DFT results

diffusion Monte Carlo on cohesion (with LDA's fixed nodes) run on Ba₃Y₂O₆ (I4/mmm) finished: DMC cohesive energy = 6.11 eV per atom
diffusion Monte Carlo on cohesion (with LDA's fixed nodes) run on Sr2Si5N8 (Pmn21) finished: DMC cohesive energy = 5.71 eV per atom
diffusion Monte Carlo on cohesion (with LDA's fixed nodes) run on rock-salt SrO (Fm-3m) finished: DMC cohesive energy = 5.16 eV per atom; vs lab value: cohesive energy = 240.9 kcal/mol (experimental atomization energy per formula unit)
diffusion Monte Carlo on cohesion (with LDA's fixed nodes) run on Mg₃BN₃ (P6₃/mmc) finished: DMC cohesive energy = 4.63 eV per atom
diffusion Monte Carlo on cohesion (with LDA's fixed nodes) run on Si₂(CN₂)N₂ (Aea2) finished: DMC cohesive energy = 5.95 eV per atom
diffusion Monte Carlo on cohesion (with LDA's fixed nodes) run on antifluorite Na₂S finished: DMC cohesive energy = 3.01 eV per atom; vs lab value: cohesive energy = 2.94 eV per atom (heats of formation)
diffusion Monte Carlo on cohesion (with LDA's fixed nodes) run on CsCl-type MgO finished: DMC cohesive energy = 4.33 eV per atom; vs lab value: MgO (Fm-3m): cohesive energy = 998.57 kJ/mol (standard enthalpy of atomisation at 298 K)
diffusion Monte Carlo on cohesion (with LDA's fixed nodes) run on antimonselite (Sb₂Se₃) finished: DMC cohesive energy = 2.825 eV per atom; vs lab value: cohesive energy = 2.82 eV per atom (heats of formation)